Simulation summary

| crystal | space group | system | theory | remark | result |
|---|---|---|---|---|---|
| rhombohedral ordered Mg₀.₂Cd₀.₈S | #160 | - | MACE-MPA-0 (machine-learned potential) | - | elastic constant C44 12.82 GPa; Poisson's ratio (Hill average) 0.370; longitudinal speed of sound in a polycrystal 4.184 km/s; transverse speed of sound in a polycrystal 1.901 km/s; elastic Debye temperature 216.3 K |
| ilmenite LiNbO₃ | - | substitutional Ga on the Li site, 1 in every 8 substituted | SevenNet-0+D3(BJ) (machine-learned potential) | - | substitution energy 1.8 eV |
| orthorhombic H4 O4 P2 Zn1 | #51 | neutral P self-interstitial, 44 atoms per supercell | HSE03 | doubtful | computed widest gap near the Fermi level 2.265 eV |
| orthorhombic In1 Nb12 Pd3 | #47 | neutral Nb monovacancy (site 1 of 5), pure-element reservoirs, 32-atom supercell | rev-vdW-DF2 | doubtful: it includes the strain energy of another functional's geometry | formation energy 2.6 eV |